Task: estimate the r2SCAN result for Co3Be2Ge (P-3m1).
Answer: worst-axis ρ_0λ 12.2 ×10⁻¹⁶ Ω m²

Task: estimate the r2SCAN result for Pd₈CuAg₂ (C2/m, No. 12).
Answer: worst-axis ρ_0λ 14.3 ×10⁻¹⁶ Ω m² and spin polarization P of the electric current 27 %

Q: What does r2SCAN+rVV10 give for La₂RhSe (Cmcm, No. 63)?
A: The worst-axis ρ_0λ is 100 ×10⁻¹⁶ Ω m².

Task: estimate the r2SCAN result for Ba₃Ag₂Zn₄ (C2/m, No. 12).
Answer: worst-axis ρ_0λ 20.6 ×10⁻¹⁶ Ω m²

Task: estimate the r2SCAN+rVV10 result for Y4SiTe3 (P2/c).
Answer: worst-axis ρ_0λ 38.2 ×10⁻¹⁶ Ω m²

Task: estimate the r2SCAN result for Mg₁₆InAl₁₂ (Cm, No. 8).
Answer: worst-axis ρ_0λ 21.1 ×10⁻¹⁶ Ω m²

Task: estimate the r2SCAN result for Hf₂PdZn₃ (Fmmm, No. 69).
Answer: worst-axis ρ_0λ 21.9 ×10⁻¹⁶ Ω m²

Task: estimate the r2SCAN result for Zr₅Mn₄In (P4/mmm, No. 123).
Answer: worst-axis ρ_0λ 103 ×10⁻¹⁶ Ω m²

Q: What does r2SCAN give for YPdAg₂ (I4/mmm, No. 139)?
A: The worst-axis ρ_0λ is 21.5 ×10⁻¹⁶ Ω m².

Task: estimate the r2SCAN result for HfAuSi (Cmcm, No. 63).
Answer: worst-axis ρ_0λ 38.8 ×10⁻¹⁶ Ω m²

Q: What does r2SCAN give for TiCo3Ga2 (P4/mmm)?
A: The worst-axis ρ_0λ is 134 ×10⁻¹⁶ Ω m².

Task: estimate the r2SCAN result for Ti₄TaN₄ (I4/m, No. 87).
Answer: worst-axis ρ_0λ 23.4 ×10⁻¹⁶ Ω m²

Q: What does r2SCAN give for MgAg6Zn (P-6m2)?
A: The worst-axis ρ_0λ is 13.1 ×10⁻¹⁶ Ω m².

Q: What does r2SCAN give for Mg₈Zr (I4/mmm, No. 139)?
A: The worst-axis ρ_0λ is 22.4 ×10⁻¹⁶ Ω m².

Task: estimate the r2SCAN+U result for gadolinium nickelate (GdNiO₃) (R3̄c, No. 167).
Answer: worst-axis ρ_0λ 35.6 ×10⁻¹⁶ Ω m² and spin polarization P of the electric current 100 %

Task: estimate the r2SCAN result for ScZr2Ni (Cmcm).
Answer: worst-axis ρ_0λ 20.5 ×10⁻¹⁶ Ω m²